Calculated properties

Formula; Space group; Method; Real part ε1 of the complex permittivity for 633 nm light; Imaginary permittivity ε″ at 633 nm
La4RuIn12; Im-3m; r2SCAN meta-GGA; -4.0; 25
trigonal PdCu2Te6; P-31m, #162; r2SCAN+rVV10; -25; 15
orthorhombic cobalt(IV) oxide; Pnnm, #58; r2SCAN+U; 5.6; 7.3
tetragonal RhSc2La; P4/mmm, #123; r2SCAN meta-GGA; -6.8; 20
orthorhombic Zn2Ag10Ba; Fmmm, #69; r2SCAN meta-GGA; -18; 10
V2RhGa; I4/mmm; r2SCAN meta-GGA; 4.8; 35
trigonal Zn2CaBaGe2; P-3m1, #164; r2SCAN meta-GGA; 5.1; 24
trigonal Pd6Sr2Ge; P-3m1, #164; r2SCAN meta-GGA; -0.80; 17
cubic In12AuLa4; Im-3m, #229; r2SCAN meta-GGA; -16; 21
tetragonal Cu5NiMg2; P4/mmm, #123; r2SCAN meta-GGA; -15; 12
rhombohedral Al4Ir2RhCa; R-3m, #166; r2SCAN meta-GGA; 0.94; 21
orthorhombic In8Ag3Ba3; Immm, #71; r2SCAN meta-GGA; -5.6; 23
tetragonal Sn3Ru4Mg; I4/mmm, #139; r2SCAN meta-GGA; 9.5; 15
orthorhombic Ga5Mg3; Cmcm, #63; r2SCAN meta-GGA; 4.7; 52
La12Ni6Ag; Im-3; r2SCAN meta-GGA; -8.1; 17
Co3Ir; Cmmm; r2SCAN meta-GGA; -7.6; 26